r²SCAN with HSE06 band edges gives Nb on Ti's site in Ca2TiO4 (Pnma) a PL band width W(300 K) for hole capture by the 0 state of 0.77 eV.
DFT (r2SCAN) gives the random-alloy phase of Ru0.75Ti0.25 (P63/mmc, #194) an E_f of -0.19 eV per atom.
r²SCAN+rVV10 gives the random-alloy phase of Pb0.233In0.767Te (Fm-3m, #225) an E_mix of 20.2 meV per atom, a regular solution parameter Ω of 0.226 eV per shared site, a mass per unit volume of 7.13 g/cm³ and a departure of the cell volume from Vegard's law (positive if larger) of 0.2 %.
r²SCAN+rVV10 with HSE06 band edges gives N_As in RbGe3As3 (Pnma, #62) (4c site at fractional coordinates (0.12, 0.25, 0.42), growth optimized for forming this defect) a formation energy with the Fermi level at midgap of 1.74 eV.
hybrid DFT (HSE06) predicts that Cu2ZrSe3 (P21/m, #11) has a theoretical monolayer energy gap of 1.10 eV.
r²SCAN+rVV10 gives a (10-1)-oriented Ba2Sb3 surface (P21/c, #14) (terminated by Sb over 4 Sb) a displacement of surface antimony atoms away from the middle of the slab of -0.46 Å.
DFT (r2SCAN) predicts that the random-alloy phase of Lu0.25Gd1.75O3 (Ia-3, #206) has an E_f of -3.73 eV per atom.
DFT (r2SCAN) gives a (010)-oriented SrY2RhO6 surface (P21/c, #14) (terminated by O over O, O and Y, from the bulk band edges) an ionization energy of 4.04 eV.
r²SCAN with HSE06 band edges predicts that H_i in YZnAsO (P4/nmm, #129) has a (1+/1−) level relative to the valence band maximum of 0.58 eV and a (1+/1−) level's depth below the conduction band minimum of 1.22 eV.
DFT (r2SCAN) predicts that a (10-11)-oriented Laves phase Mg2Cu3Si surface (terminated by half a plane of Si over MgCu) has a displacement of surface silicon atoms away from the middle of the slab of -0.16 Å.
hybrid DFT (HSE06) predicts that Au_i migration in zinc-blende ZnTe (singly negative) (remark: this method missed its lab check) has a migration barrier in all three dimensions of 0.49 eV.
DFT (r2SCAN) gives a (010)-oriented UAu2Al surface (Pnma, #62) (terminated by half a plane of UAl over Au) a tensile surface stress τ averaged over in-plane directions of 0.7 N/m.
DFT (r2SCAN) predicts that the (010) surface of ZrCu (P21/m) (ending in ZrCu over ZrCu) has a work function φ of 3.88 eV.
r²SCAN with HSE06 band edges gives O on F's site in RbZnBe3F9 (P-6c2) (site 6k at 0.42 0.28 0.25) a (1+/0) level relative to the valence band maximum of 0.90 eV, a (1+/0) level's depth below the conduction band minimum of 7.90 eV, a (0/1−) level relative to the valence band maximum of 4.37 eV and a (0/1−) level's depth below the conduction band minimum of 4.44 eV.
DFT (r2SCAN) predicts that the (110) surface of La5Ru2Sn (I4/mcm) (ending in 2 La over La2Sn2 and, on the other side, ending in Ru over La4Ru2) has a surface energy averaged over both terminations of 0.89 J/m2 and a mean direction-averaged surface stress (tensile positive) of 0.1 N/m.
hybrid DFT (HSE06) predicts that Cr_Zr in ordered Hf0.5Zr0.5O2 (Cmmm, #65) has an E_ZPL (electron capture, initial charge 0) of 4.11 eV, an E_rel (e⁻ capture at q = 0) of 1.08 eV, a ⟨ħω⟩ (e⁻ capture, initial q = 0) of 79 meV, a lower limit on the Huang–Rhys factor for electron capture by a center of charge 0 of 13.7, a classical barrier for nonradiative electron capture in the 0 charge state of 2.11 eV and a peak emission energy E_em for electron capture at charge 0 (if radiative) of 3.02 eV.
DFT (r2SCAN) predicts that a (210)-oriented beta-protactinium trihydride surface (terminated by 2 H over H) has a work function φ of 2.88 eV.
DFT (r2SCAN) gives RbLaO2 (R-3m) an E_f of -2.83 eV per atom.
r²SCAN with HSE06 band edges gives C_S in Al4C2SeS (I-4, #82) (defect formation energy minimized over growth conditions) a formation energy E_f of the defect with charge +4 for a Fermi level at the top of the valence band of 5.13 eV, a formation energy E_f of the defect with charge +3 for a Fermi level at the top of the valence band of 4.53 eV, a formation energy E_f of the defect with charge +1 for a Fermi level at the top of the valence band of 4.29 eV, a formation energy E_f of the defect with charge 0 for a Fermi level at the top of the valence band of 4.21 eV, a formation energy E_f of the defect with charge -1 for a Fermi level at the top of the valence band of 4.53 eV and a formation energy E_f of the defect with charge -2 for a Fermi level at the top of the valence band of 6.08 eV.
DFT (r2SCAN) predicts that the (001) surface of reidite (ZrSiO4) (I41/a) (ending in 2 O over ZrSi, from the bulk band edges) has an ionization energy of 7.92 eV.
DFT (r2SCAN) predicts that the v_Ga–N_O complex in IGZO (P2/m, #10) (chemically ordered alloy) (remark: v_Ga can rearrange into a lower defect) has a pair binding energy (N_O[0] + v_Ga[3−] -> (N_O-v_Ga)[3−], energy cost of separating the pair) of -0.23 eV.
hybrid DFT (HSE06) predicts that the H_i–Si_La complex in hexagonal lanthana (P-3m1, #164) has a pair binding energy (Si_La[1+] + H_i[1+] -> (Si_La-H_i)[2+], energy cost of separating the pair) of 0.77 eV, a pair binding energy (Si_La[1+] + H_i[1−] -> (Si_La-H_i)[0], energy cost of separating the pair) of 0.35 eV and a pair binding energy (Si_La[1−] + H_i[1−] -> (Si_La-H_i)[2−], energy cost of separating the pair) of 0.20 eV.
DD-RSH-CAM predicts that N_O in Ba2Sc2(B2O5)(BO3)2 (C2/c, #15) (4e site (0, 0.58, 0.25)) has a (1+/0) level relative to the valence band maximum of 1.94 eV, a (1+/0) level's depth below the conduction band minimum of 5.71 eV, a (0/1−) level relative to the valence band maximum of 3.63 eV and a (0/1−) level's depth below the conduction band minimum of 4.02 eV.
DFT (r2SCAN) gives v_Mo[0] in Ba2Mo3As3 (P-6m2, #187) (Wyckoff site 3k, x = 0.58, y = 0.42, z = 0.5, molybdenum-rich growth) a formation energy of the unrelaxed defect of 3.10 eV and a Δμ_tot of 0.0 μ_B.
r²SCAN with HSE06 band edges predicts that v_Nb in Ba4Nb2TeO12 (R3m, #160) (3a (0, 0, 0.29)) (remark: further charges may be stable) has a N_unpaired (q = +1) of 0.00, a N_unpaired (q = 0) of 1 and a N_unpaired (q = -5) of 0.00.
DFT (r2SCAN) predicts that MgHfF6 (Fm-3m) has an average volume per atom of 15.7 Å³/atom.
DFT (r2SCAN) predicts that an isolated La solute atom in Hf3Al3N (Fd-3m, #227) (remark: it replaces Hf; with a chemical potential of -0.44 eV for the replaced atom) has an enthalpy of solution from the pure element of 1.74 eV.
PBE0 predicts that F on O's site next to interstitial F in α-quartz SiO2 (P3221) has a (0/2−) level relative to the valence band maximum of 7.46 eV.
DFT (r2SCAN) predicts that a (110)-oriented YZr4N4 surface (I4/m, #87) (terminated by Y over ZrN) has a work function φ of 2.67 eV.
r²SCAN with HSE06 band edges predicts that Hf_i in rutile hafnia (P42/mnm, #136) has a zero-phonon line for hole capture in charge state +3 of 3.81 eV, a reorganisation energy λ for hole capture by a centre of charge +3 of 0.97 eV, a mean phonon energy ħω for hole capture at q = +3 of 66 meV, a lower bound on the Huang–Rhys factor S for hole capture in charge state +3 of 14.7, a classical energy barrier for hole capture by multiphonon emission at charge +3 of 2.06 eV and a vertical emission energy for radiative hole capture by the +3 state of 2.83 eV.
r²SCAN with HSE06 band edges predicts that N_S in La3CuO2S3 (Pnma, #62) (4c lattice site at (0.09, 0.25, 0.43) in reduced coordinates) has a N_unpaired (q = 0) of 1 and a N_unpaired (q = -1) of 0.00.
DFT (r2SCAN) predicts that a (10-1)-oriented UCr5P3 surface (P21/m, #11) (terminated by U over 2 Cr) has a local magnetic moment of the topmost U atoms of 2.41 μ_B and a local magnetic moment of the topmost Cr atoms of 3.28 μ_B.